GGA-PBEsol gives cubic OSZr a lowest zone-center optical phonon frequency (negative if imaginary) of 137.6 cm-1, an ε$_{∞}$ (isotropic average) of 7.889, an isotropically averaged refractive index n(λ → ∞) of 2.809 and a birefringence (n$_{e}$ − n$_{o}$) of 0.000.
GGA-PBE gives TiSiC2 (P63mc) (-3% uniaxial strain along [1-100]) an average transverse strain of 0.858 %.
LDA predicts that ZrTe2 (P63/mmc) has a total DOS at the Fermi energy of 0.334 states/eV per atom, an E − E_1T of 130.0 meV/atom, a Voigt–Reuss–Hill shear modulus of 11.05 GPa, an isotropic Young's modulus in the Voigt–Reuss–Hill (VRH) scheme of 30.01 GPa and a Poisson's ratio (Voigt–Reuss–Hill average) of 0.358.
GGA-PBE predicts that BaSrHfSnO6 (F-43m) (+1.5% uniaxial strain along [110]) has a computed band gap E$_{g}$ of 3.6 eV.
r²SCAN gives a free-standing 2D crystal of MoSSe (+2% in-plane biaxial strain) a lowest zone-center optical phonon frequency (negative if imaginary) of 126.4 cm-1.
AM05 gives PtRu (P$\bar{6}$m2, hexagonal) (at 2 gigapascals) a computed band gap E$_{g}$ of 0.0 eV.
SevenNet-0 (machine-learned potential) gives Al$_{4}$CoNiRu$_{2}$ (R$\bar{3}$m, rhombohedral) a lowest zone-center optical phonon frequency (negative if imaginary) of 100.3 cm-1.
GGA-PBEsol gives fcc Cu (uniaxially strained by +3% along [111]) a total DOS at the Fermi energy of 0.301 states/eV per atom, an average electron speed at the Fermi level of 10.84 10⁵ m/s, a total energy per atom referenced to zero strain of 7.534 meV/atom and a uniaxial tensile stress (negative in compression) of 6.565 GPa.
SevenNet-0 (machine-learned potential) gives GaInN$_{5}$Sc$_{3}$ (I4mm, tetragonal) (under uniaxial strain of +1% in the [001] direction, other dimensions fixed) a total energy per atom referenced to zero strain of 1.196 meV/atom and a uniaxial tensile stress (negative in compression) of 3.299 GPa.
r²SCAN gives NaCl-type LuS a density of states within about 0.2 eV of the Fermi energy of 0.399 states/eV per atom and an average electron speed at the Fermi level of 9.693 10⁵ m/s.
r²SCAN gives Al$_{2}$NiTa (I4/mmm, tetragonal) (at 3 gigapascals) a density of states within about 0.2 eV of the Fermi energy of 0.742 states/eV per atom and an average electron speed at the Fermi level of 2.878 10⁵ m/s.
optB88-vdW gives GePdPtSi (P2$_{1}$/m, monoclinic) (-0.5% equibiaxial strain in (100)) a volume of 16 A^3/atom.
GGA-PBE predicts that O$_{5}$SnW (Pmc2$_{1}$, orthorhombic) (+3% equibiaxial strain in (100)) has a total energy per atom referenced to zero strain of 9.599 meV/atom and a mean in-plane stress (negative in compression) of 2.879 GPa.
GGA-PBE gives CaAl2ZrO6 (P4/mmm) (on the lattice of SrAl2ZrO6) a reciprocal of the direction-averaged inverse hole effective mass of 0.789 m0.
GGA-PBEsol predicts that K$_{2}$LiS$_{4}$V (Fddd, orthorhombic) has a conduction-band effective mass of 1.58 m0.
PBE+U predicts that Co2Al2O5 (P63/mmc) has a largest atomic spin magnetic moment of 2.680 μ_B.